{"formula": "V_O + H near the interface of a-HfO2 on a-Al2O3", "case": "0.1 Å into the amorphous Al2O3 from interface 1", "xc": "TASK", "remark": "one site in one model; one charge is only metastable; the glass itself may hold the carrier; the passivant doesn't stay bonded at the defect; the defect moves or rebonds away from this site; its depth differs with its charge; the same calculation in HSE06 missed its lab check", "transition level above valence band of amorphous HfO2 (+4/+3) [eV]": -0.68}